| compound | case | functional | remark | result |
|---|---|---|---|---|
| β-Si3N4(10-10) with 4.5 NH2/nm² and 4.5 NH/nm² | band of the symmetric N-H stretch of hydrogen-bonded NH2 bonded to Si (4 modes per cell) at the reacting site before the step N-H* + Hf(NMe2)4 → N-Hf(NMe2)3* + HNMe2, A_cell = 1.3 nm² | r²SCAN+rVV10 | such values missed their lab check in r2SCAN+rVV10 | harmonic wavenumber of the lowest mode in the band 3422 cm-1; harmonic frequency ω of the band's highest-frequency mode 3432 cm-1 |
| (101) surface of α-cristobalite SiO2 with 4.9 Q³ silanols/nm² | band of the antisymmetric C-H stretch of CH3 bonded to N (the lower in wavenumber of 2 such; 6 modes per cell) at the reacting site after the step O-Mo(NMe2)3* → O-MoH(NMe2)2* + MeN=CH2 (earlier: Mo(NMe2)4 binds at O-H and loses NMe2 as HNMe2), A_cell = 1.6 nm² | r²SCAN+rVV10 | such values missed their lab check in r2SCAN+rVV10; the product may have lower forms | harmonic wavenumber of the lowest mode in the band 3021 cm-1; harmonic frequency ω of the band's highest-frequency mode 3084 cm-1; harmonic wavenumber ν̃ probed by a surface-normal electric field 3038 cm-1; ν̃_harm for in-plane polarised light 3062 cm-1 |